ZrHf<sub>2</sub>C<sub>3</sub> (space group #164) | DFT (PBE) | density of states within about 0.2 eV of the Fermi energy: 0.142 states/eV per atom
Hg2STe (space group R3m) | DFT-LDA | density of states within about 0.2 eV of the Fermi energy: 0.087 states/eV per atom
SnAg<sub>3</sub>, (100) film, ≈7 Å thick, Ag → Cu substitution at the outermost Ag sites | r2SCAN+SOC | density of states within about 0.2 eV of the Fermi energy: 0.406 states/eV per atom
Cr<sub>2</sub>NaS<sub>4</sub> (space group #10) | DFT (PBE) | density of states within about 0.2 eV of the Fermi energy: 0.711 states/eV per atom | spin polarization near E<sub>F</sub>: 97.77 % | maximum site-projected spin moment: 2.477 μB
CaZn2Ge2 (space group P4/nmm), (100) surface, 6.3 Å film | DFT-LDA | density of states within about 0.2 eV of the Fermi energy: 0.427 states/eV per atom
NiCo2Ge2 (space group P3m1), (11-20) surface, 5.7 Å film | DFT-LDA | density of states within about 0.2 eV of the Fermi energy: 1.077 states/eV per atom
Pt<sub>2</sub>V, (001) film, film thickness ~13 Å | rev-vdW-DF2 | density of states within about 0.2 eV of the Fermi energy: 1.163 states/eV per atom
Si<sub>3</sub>C<sub>2</sub>Ge (100) (space group #119), 6.5 Å thin film | DFT (PBE) | density of states within about 0.2 eV of the Fermi energy: 0.196 states/eV per atom
TiSi (titanium monosilicide) (space group #65), (100) facet, 14.5 Å thin film | DFT (PBE) (remark: doubtful: the k-mesh, or the interpolation on it, may be too coarse) | density of states within about 0.2 eV of the Fermi energy: 0.706 states/eV per atom
VTa<sub>2</sub> (110) (space group #139), 11.2 Å thin film | DFT (PBEsol) | density of states within about 0.2 eV of the Fermi energy: 1.392 states/eV per atom
YGdGe<sub>2</sub> (010) (space group #38), 4.3 Å thin film | r2SCAN meta-GGA (remark: doubtful) | density of states within about 0.2 eV of the Fermi energy: 0.445 states/eV per atom | spin polarization near E<sub>F</sub>: 8.57 %
L12 Cu<sub>3</sub>Au (111) (space group #221), 6.4 Å thin film | DFT (PBEsol) | density of states within about 0.2 eV of the Fermi energy: 0.509 states/eV per atom
AlAgLi<sub>2</sub> (space group #216) | DFT (PBE) | density of states within about 0.2 eV of the Fermi energy: 0.319 states/eV per atom | average Fermi velocity: 10.06 10⁵ m/s
NiPtGeSi (110) (space group #99), 9.4 Å thin film | DFT (PBEsol) | density of states within about 0.2 eV of the Fermi energy: 0.249 states/eV per atom
Ni<sub>2</sub>AsI, (11-20) film, thickness ≈ 8 Å, indices referred to the ordered cell, Br substituted for the outermost I | DFT-LDA | density of states within about 0.2 eV of the Fermi energy: 0.783 states/eV per atom
Mo<sub>2</sub>W (space group #69) | DFT (PBE) | density of states within about 0.2 eV of the Fermi energy: 0.582 states/eV per atom | average Fermi velocity: 7.094 10⁵ m/s
Al<sub>4</sub>Ga (001) (space group #12), 18.2 Å thin film | DFT (PBE) | density of states within about 0.2 eV of the Fermi energy: 0.401 states/eV per atom
SnAlY<sub>2</sub>Ge<sub>2</sub>, (100) film, thickness ≈ 10 Å, indices referred to the ordered cell, Lu substituted for the outermost Y | DFT (PBEsol) (remark: doubtful) | density of states within about 0.2 eV of the Fermi energy: 0.572 states/eV per atom
BiGaRu<sub>2</sub> (001) (space group #4), 15.2 Å thin film | r2SCAN meta-GGA | density of states within about 0.2 eV of the Fermi energy: 0.796 states/eV per atom
α-MoSi2 (space group I4/mmm), (100) surface, 4.8 Å film | DFT (PBEsol) | density of states within about 0.2 eV of the Fermi energy: 0.846 states/eV per atom
Al<sub>3</sub>Cu<sub>2</sub> (10-10) (space group #164), 14.4 Å thin film | DFT (PBE) (remark: doubtful: the k-mesh, or the interpolation on it, may be too coarse) | density of states within about 0.2 eV of the Fermi energy: 0.330 states/eV per atom
Ti2SeS (space group P-6m2), (11-20) surface, 9.8 Å film | DFT (PBEsol) | density of states within about 0.2 eV of the Fermi energy: 0.822 states/eV per atom
orthorhombic platinum silicide (001), 12.0 Å thin film | DFT (PBEsol) | density of states within about 0.2 eV of the Fermi energy: 0.300 states/eV per atom
Pd (palladium), (001) film, film thickness ~10 Å | DFT (PBE) | density of states within about 0.2 eV of the Fermi energy: 2.185 states/eV per atom